Calculated properties

Task: estimate the optB86b-vdW on r2SCAN geometries result for hafnium impurity atoms dissolved in NiAl [Pm-3m] (Δμ_i ≤ 0 and vacancy E_f ≥ 0 as the only bounds on the rich limits, no limits from other compounds) (remark: the same calculation in r2SCAN missed its lab check; this route is in doubt).
Answer: Q (V_Ni mechanism, equilibrium, Ni-rich, from the most stable site) 6.50 eV, equilibrium activation energy for diffusion by the Al vacancy mechanism, relative to its most stable site (Ni-rich limit) 2.35 eV, equilibrium activation energy for diffusion by the Ni vacancy mechanism, relative to its most stable site (Al-rich limit) 3.31 eV and Q (V_Al mechanism, equilibrium, Al-rich, from the most stable site) 3.41 eV